First-principles data

Calculations on the Ga_Al-Zn_Al complex in AlN (charge 0, spin 1/2, about Cs symmetry, nucleus: Al with 4 N at 1.89 to 1.90 Å, 2.89 Å from the atom with the most spin) with r²SCAN on HSE06 geometries yield a ²⁷Al nuclear quadrupole coupling constant (NQCC) of 1.53 MHz and a local spin population from Voronoi analysis of -0.003 electrons.

Calculations on a C atom (bonded to H, 2 C and Zr; one of 5 alike) of intact adsorbed ZrCp(NMe2)3 on clean monoclinic ZrO2(-111) surface (surface coverage 0.75 nm⁻²) with PBEsol ΔSCF on r²SCAN+rVV10 geometries (remark: not checked against measurements) yield a shift in C 1s binding energy relative to the C with H, 2 C and Zr neighbours in gaseous ZrCp(NMe2)3 of 0.26 eV.